Computed values

Compound  Case  Method  Remark  Result
a parallel bilayer of PtSe2 in AbC BcA stacking  sites lettered from the bottom, anions in capitals  r2SCAN+rVV10  -  interlayer spacing between the facing atomic planes 3.146 Å; interlayer shear mode of rigid layers 12.4 cm-1; interlayer breathing mode of rigid layers 25.8 cm-1
polar orthorhombic (Pca21) HfO2 with Ba on 3.12% of the cation sites and compensating vacancies on 1.56% of the O sites  (111) film at -2% biaxial strain, one quasi-random Hf31BaO63 cell, single domain, axis 1 the long one and 3 along the polarization as counted from fluorite  r2SCAN+rVV10  not checked against measurements  elastic constant C11 435 GPa; elastic constant C22 390 GPa; elastic constant C33 378 GPa; elastic constant C23 129 GPa; elastic constant C13 134 GPa; elastic constant C12 172 GPa